Calculated properties

Y- and V-codoped o-HfO2 (Pca2₁), Y at 6.25% and V at 6.25% of the cation sublattice, unstressed, one Hf28Y2V2O64 special quasi-random structure, single-domain, long axis labelled 1, positive 3 along the polarization relative to the fluorite parent phase by r2SCAN+rVV10 (remark: not checked against measurements) → piezoelectric stress coefficient e31 -3.17 C/m2, piezoelectric stress coefficient e32 -2.23 C/m2, piezoelectric stress coefficient e15 0.39 C/m2, piezoelectric stress coefficient e24 0.80 C/m2
Al vacancy near the heterointerface of Al0.5Ga0.5N grown pseudomorphically on GaN(0001), in Al0.5Ga0.5N, 6.0 Å from interface 2 (GaN (000-1), N face, against Al0.5Ga0.5N), 4 N neighbours by HSE06 (remark: one site in one model; the defect moves or rebonds away from this site) → total spin magnetization in charge state +3 0.00 Bohr magnetons, nearest N–N spacing across the vacancy for q = +3 1.26 Å
COOH adsorbed on Ru(10-15) precovered with 2,3-dimethylbutadiene at 1.2 molecules per nm², 1.69 nm² cell, dmbd: 2,3-dimethylbutadiene by r2SCAN+rVV10//rev-vdW-DF2 (remark: the same calculation in rev-vdW-DF2 missed its lab check on clean surfaces; the clean surface's cell may differ in width) → ΔE_ads relative to the clean surface (positive = weaker adsorption) -0.08 eV
bare Nb(110), reaction WF6 → WF5* + F* (dissociative adsorption), 1.23 nm² cell by rev-vdW-DF2//r2SCAN+rVV10 (remark: not checked against measurements; other bonds change too) → energy of reaction, from isolated reactants to product -4.62 eV
amorphous SiO2 of low density, reaction Si-O + H2 → Si-H + H-O of one molecule with one Si-O bond, at one 1.61 Å bond picked as typical, with the attacked Si bonded to 4 O, and the leaving O to 2 Si at an angle of 125° to the bond by PBE0-D3(BJ) on r2SCAN+rVV10 geometries (remark: the glass is a bond-switching model) → computed band gap E_g at Γ of the pristine host (no molecule present) 8.24 eV, computed band gap E_g of the simulation cell (Γ point, pre-reactive complex) 8.29 eV, computed E_g (supercell, Γ, product state) 8.19 eV
oxidative attack of ClO⁻ on the Si–Si bond of the SiH2(OH)–SiH3 cluster model of Si in water, pathway other than the lowest located, oxidation via two or more elementary steps, 3 additional waters treated explicitly, 1 molar etchant by DLPNO-CCSD(T)/CBS//B3LYP-D4 plus ωB97M-V/SMD solvation (remark: this method missed its lab check; only the oxidant's O transfer was searched, and its Cl transfer may be much faster) → Gibbs free energy barrier at 25 °C (largest rise from the reactants or any preceding minimum) 44.3 kJ/mol
ordered GeSe0.75S0.25 (P-1), I incorporated on the S sublattice, chemically ordered alloy, elemental reservoirs (Δμ_i = 0 for all species) by HSE06 (remark: not checked against measurements) → defect formation energy at mid-gap 0.99 eV, most stable charge state with the Fermi level at midgap 1 e, energy of formation for net charge +1 with the electron chemical potential at the VBM 0.25 eV
the reaction IrO(cod)* → Ir(cod)* + O* on Ir(100), cod: 1,5-cyclooctadiene by r2SCAN+rVV10//rev-vdW-DF2 (remark: the same calculation in rev-vdW-DF2 missed its lab check) → activation energy from the adsorbed reactant 0.46 eV
cleavage of hydrogen from surface-bound CH3CHCH, with CH2CHCH and H both staying adsorbed, on Ni2Al3(10-11) terminated by aluminum by harmonic transition-state theory on rev-vdW-DF2 (remark: this method missed its lab check on barriers) → 200 °C forward rate constant, log10(k/s⁻¹) 3.0, 300 °C forward rate constant, log10(k/s⁻¹) 4.7, 400 °C forward rate constant, log10(k/s⁻¹) 5.9, log10(k_rev/s⁻¹) at 300 °C, per site at unit coverages 1.1
a-In-Ga-O (cation ratio In:Ga = 1:5), O atom (bonded to 3 Ga; 3.65 Å from the defect) at interstitial H (charge +1; as a hydroxyl; nearest metals Ga at 2.3 Å, Ga at 2.5 Å, Ga at 2.5 Å, Ga at 2.7 Å and Ga at 3.2 Å) by r²SCAN (remark: not checked against measurements; a learned potential made the glass; without the cell's charged background, about 0.2 eV higher per unit of positive charge; with the core hole its sign may differ) → O 1s BE shift (initial state only) vs. mean O BE of the defect-free film 0.30 eV, O 1s binding energy shift without final-state effects, relative to the same atom in the absence of the defect 0.13 eV
gas-phase oxidative-addition pathway from Pt(CH3)2(CO) + CH3OH to PtH(CH3O)(CH3)2(CO) by transition-state theory with Eckart tunneling on PW6B95-D3(BJ)//ωB97X-D3(BJ) (remark: the same calculation in ωB97M-V missed its lab check on rates; may be far slower at low pressure) → common logarithm of the high-pressure limiting rate coefficient in cm³ molecule⁻¹ s⁻¹ at 100 °C -30.7, common logarithm of the high-pressure limiting rate coefficient in cm³ molecule⁻¹ s⁻¹ at 200 °C -27.3, common logarithm of the high-pressure limiting rate coefficient in cm³ molecule⁻¹ s⁻¹ at 300 °C -25.0, common logarithm of the high-pressure limiting rate coefficient in cm³ molecule⁻¹ s⁻¹ at 400 °C -23.4
H_i in a-In-Si-O (In:Si = 14:1), mean of the values at the individual sites by HISS (remark: a learned potential made the glass; not checked against measurements; some of its traps are shallow in r2SCAN, and may ionise in a larger cell) → ΔE(hydride → OH beside 2 trapped e⁻, q = -1) -0.31 eV
interstitial hydrogen in amorphous indium tin zinc oxide (In:Sn:Zn = 4:1:1), realization no. 2 of the 150-atom cell by HSE06 (relaxed in HSE06) (remark: a learned potential made the glass; the activation energy is too high, to judge by measurements on In-Ga-Zn oxides) → long-range diffusion barrier relative to the most stable site, q = +1 1.19 eV
transition state of the gas-phase oxidative addition NbCp(CO)3 + CH3CH2I → Nb(C2H5)CpI(CO)3, S = 0 pathway by ωB97X-D3(BJ) → bond-breaking C···I distance 2.63 Å, MBO(C–I) for the breaking bond 0.50, forming Nb–C bond length 3.18 Å, Mayer bond order of the developing niobium–carbon bond 0.32, forming Nb–I bond length 2.86 Å, Mayer bond order of the developing niobium–iodine bond 0.77
O vacancy in amorphous In2O3 (in cells of 150 atoms), O site coordinated to 4 In, mean of 4 sites by HSE06 (remark: a learned potential made the glass; not checked against measurements; the RPA puts such levels lower in energy; leaves out sites that trap nothing; some of its traps are shallow in r2SCAN, and may ionise in a larger cell) → (+2/0) level depth below E_C, both charge states fixed at one site -0.84 eV
HfO2/SiO2 on strained Si0.75Ge0.25(001) with the in-plane lattice constant of Si, O vacancy with added 2 F (charge 0; 0.2 Å into the Si0.75Ge0.25 from the Si0.75Ge0.25/SiO2 interface at the channel's upper face; nearest its centre are Si at 1.0 Å, F at 1.4 Å and O at 1.7 Å) in a stack by PBEsol on HSE06 geometries (remark: atoms' shifts narrowly missed their lab check; one small model of the interface; the alloy is an ordered stand-in) → defect-induced initial-state Si 2p CLS of a single atom at 1.0 Å from the centre of the defect 0.25 eV, defect-induced initial-state O 1s CLS of a single atom at 1.7 Å from the centre of the defect -0.01 eV, defect-induced initial-state Ge 2p CLS of a single atom at 2.5 Å from the centre of the defect -0.02 eV, defect-induced initial-state Si 2p CLS of a single atom at 2.6 Å from the centre of the defect -0.04 eV, defect-induced initial-state Si 2p CLS of a single atom at 3.0 Å from the centre of the defect 0.41 eV, defect-induced initial-state Si 2p CLS of a single atom at 3.3 Å from the centre of the defect 0.02 eV
wurtzite aluminum nitride, vacancy–Si defect pair (V_N–Si_Al), charge -3, spin 1/2, about Cs symmetry, nucleus: N with 3 Al at 1.80 to 1.82 Å, 2.66 Å from the atom with the most spin, mean of 2 alike by DD-PBE0 on HSE06 geometries (remark: the sign means little, as η is near 1) → e²Qq/h (¹⁴N) 0.24 MHz
In-Ga-Zn oxide (amorphous, 2:1:2 metal atomic ratio), O atom (neighbours Ga at 1.91 Å (which has 4 O), Zn at 2.02 Å (4 O), Zn at 2.15 Å (4 O), In at 2.18 Å (5 O); 2.38 Å from the defect) at an O vacancy (charge +2; the missing O was bonded to 1 In, 1 Ga and 2 Zn; nearest metals Ga at 2.1 Å, Zn at 2.4 Å, In at 2.6 Å, Zn at 2.8 Å and In at 3.1 Å), convolved with a 1 eV broadening function, energies calibrated on the observed peak of ZnO by LAK with a full core hole on r2SCAN geometries (remark: not checked against measurements; a learned potential made the glass; includes a lasting rearrangement of the glass) → peak absorption cross section at the oxygen K edge (1st peak out of 4) 1.04 Mb, O K-edge XANES peak height (absolute cross section, 2nd of 4 peaks) 0.45 Mb, maximum cross-section of the 3rd of 4 peaks in the O K-edge absorption spectrum 0.44 Mb, peak absorption cross section σ_peak at the oxygen K edge (4th peak out of 4) 0.43 Mb
pristine hexagonal La2O3(0001), ligand transfer O* + Hhfac → O-H* + hfac*, which hands hfac to a top La atom (originally bonded to 6 O), cell area 1.20 nm² by RPBE//r2SCAN+rVV10 (remark: not checked against measurements) → reaction energy referenced to the separated reactants -0.85 eV
titanium carbide (Fm-3m), fluorine trapped by the carbon vacancy, F coordinated by 6 Ti by r2SCAN+rVV10 on rescaled r2SCAN geometries (remark: not checked against measurements) → vacancy trapping energy of interstitial fluorine neglecting zero-point energy (positive when trapping is favorable) 3.86 eV, trapping energy of interstitial fluorine at the vacancy (positive if trapping is favourable, including r2SCAN zero-point energy) 3.86 eV
HfZrO4 (P-1), Ag on Hf's site, an ordered alloy by DD-RSH-CAM → highest thermodynamically stable charge state 1 e, lowest stable charge state -3 e
unsupported (-111) nanosheet comprising 6 cationic layers of m-Hf0.5Zr0.5O2 (P21/c), Hf and Zr in alternate planes, bare, doped with 1 La for Hf and 1 F for O per 44 Å² cell, dopants in the outermost cation layer by LDA on r2SCAN+rVV10 geometries (remark: the same calculation in r2SCAN+rVV10 missed its lab check) → segregation energy E_seg relative to the centre of the film (negative if favourable) -2.370 eV per La
O vacancy with added 2 H near the interface of La-doped HfO2/SiO2 on Si(001), interface 2 (first one between SiO2 and HfO2), 0.2 Å into a-HfO2 by HSE06 (remark: one site in one model; includes a wider rearrangement of the stack; a lower structure may be missing; the passivant doesn't stay bonded at the defect; its depth differs with its charge; not checked against measurements) → binding energy (positive if bound) relative to 2 separate atoms of interstitial H 4.2 Å into the amorphous HfO2 (Fermi level at the VBM of Si) -0.30 eV
surface reaction CHCC* → CH* + C2* over Al-terminated D0_23-ZrAl3(110) by rev-vdW-DF2 (remark: not checked against measurements) → reaction energy with each species adsorbed separately 0.52 eV